Computed values

With Boltzmann transport with scattering in proportion to the density of states (r2SCAN's bands fitted to HSE06's, with spin-orbit coupling), we obtain for Hf2TeSe2S (P2/m) (temperature: 300, bands: hse06) an undoped Seebeck coefficient at 300 K (scattering rate proportional to the DOS) of 163 μV K⁻¹. With Boltzmann transport with scattering in proportion to the density of states (r2SCAN's bands fitted to HSE06's, with spin-orbit coupling), we obtain for CaSnBi2 (I-42d) (temperature: 300, bands: hse06) an undoped Seebeck coefficient at 300 K (scattering rate proportional to the DOS) of 60 μV K⁻¹. Calculations on HgWS2 (mercury tungsten sulfide) (P-3m1) (temperature: 300) with scattering in proportion to the density of states in r2SCAN with spin-orbit coupling yield an undoped Seebeck coefficient at 300 K (scattering rate proportional to the DOS) of 201 μV K⁻¹. Calculations on HgTe (mercury telluride) (F-43m) with Boltzmann transport with scattering in proportion to the density of states (r2SCAN's bands fitted to HSE06's, with spin-orbit coupling) yield an undoped Seebeck coefficient at 300 K (scattering rate proportional to the DOS) of -75 μV K⁻¹ and a Seebeck coefficient at 300 K and a hole concentration of 10²⁰ cm⁻³ (scattering rate proportional to the DOS) of 38 μV K⁻¹. Calculations on ordered ScTe0.5S0.5 (R3m) with Boltzmann transport with scattering in proportion to the density of states (r2SCAN's bands fitted to HSE06's, with spin-orbit coupling) yield an undoped Seebeck coefficient at 300 K (scattering rate proportional to the DOS) of 19 μV K⁻¹, a Seebeck coefficient at 300 K and an electron concentration of 10²⁰ cm⁻³ with a scattering rate proportional to the density of states of 8 μV K⁻¹ and a Seebeck coefficient at 300 K and a hole concentration of 10²⁰ cm⁻³ (scattering rate proportional to the DOS) of 28 μV K⁻¹. Calculations on HfTeSe (P3m1) (temperature: 300, bands: hse06) with Boltzmann transport with scattering in proportion to the density of states (r2SCAN's bands fitted to HSE06's, with spin-orbit coupling) yield an undoped Seebeck coefficient at 300 K (scattering rate proportional to the DOS) of 227 μV K⁻¹.